Simulation summary

Q: What does PBE+D3(BJ) give for an ultrathin sheet of TaZrS4 in P2/m (4 layers)?
A: The cleavage energy is 0.55 J/m².

Q: What does MACE-MPA-0+D3(BJ) (machine-learned potential) give for a sheet of NiClI in R3m (3 layers)?
A: The cleavage energy is 0.31 J/m².